First-principles data

[HSE06 on r2SCAN geometries] low-density non-crystalline InGaZnO₄ (mass density 5.24 g/cm³), Ga atom (bonded to 4 O at 1.82 to 1.85 Å), quenched, defect-free, sample ID 2 (remark: such values missed their lab check; a learned potential made the glass): ⁷¹Ga NMR quadrupolar coupling parameter C_Q = -6.4 MHz